Calculated properties

chemisorbed B on the Si-terminated (112) facet of tetragonal WSi₂, boron coverage of 1.2 nm⁻², most stable position; rev-vdW-DF2 (remark: metastable, as a structure with a displaced host atom lies lower); maximum host-atom displacement 0.46 Å; host deformation energy 0.47 eV
Ge(111), with one H on each top Ge atom, ordered monolayer of the alkyne C8H6 (Ge-H* + R-C≡CH → Ge-CH=CHR*, R = phenyl), 3.61 molecules per nm², 2 per cell; BEEF-vdW on rev-vdW-DF2 geometries (remark: not checked against measurements); SAM formation energy per molecule vs the unfunctionalized surface and gas-phase precursor (negative if exothermic) -2.08 eV
gaseous W(NH2)3, name: triamidotungsten; binary-encounter-Bethe (BEB) theory on G0W0 levels//ωB97X-D3(BJ) (remark: not checked against measurements); total electron-impact ionization cross section Q_ion(50 eV) 15.4 Å²; total electron-impact ionization cross section Q_ion(70 eV) 15.9 Å²; total electron-impact ionization cross section Q_ion(100 eV) 15.3 Å²; total electron-impact ionization cross section Q_ion(200 eV) 12.1 Å²; total electron-impact ionization cross section Q_ion(500 eV) 7.06 Å²; total electron-impact ionization cross section Q_ion(1000 eV) 4.28 Å²
wet acid-etch step hydrolysing the Ti-O bond of TiF₃-OSi(OH)₃, a cluster model of Ti silicate, with H₃O⁺ in water, reactants plus 3 explicit H2O, etchant conc. 1 M, hydrolysis route; r²SCAN-D4/SMD//B3LYP-D4 (remark: this method missed its lab check; the metal has fewer neighbors than in many solids, so may react far more easily than its film; the metal may hold too few waters; ωB97M-V's barriers on metals are below measured ones; forms with a further bridge, which can be much lower, were left out); maximum Gibbs energy rise from the reactants or any minimum to a later transition state at 25 °C 49.9 kJ/mol; base-10 logarithm of the per-bond Eyring rate in s⁻¹ at 25 °C and an etchant concentration of 1 mol L⁻¹ 4.0